{"compound": "a-InZnO (In:Zn = 1:1)", "system": "13 O atoms (those within 4 Å of the defect) at an O vacancy (charge +2; the missing O was bonded to 1 In and 3 Zn; nearest metals In at 1.9 Å, Zn at 2.2 Å, Zn at 2.6 Å, Zn at 3.0 Å and Zn at 3.3 Å)", "method": "r2SCAN meta-GGA", "remark": "not checked against measurements; a learned potential made the glass; includes a lasting rearrangement of the glass; without the cell's charged background, about 0.2 eV higher per unit of positive charge", "mean initial-state O 1s core-level shift (CLS) in binding energy vs. the same atoms without the defect [eV]": 0.23}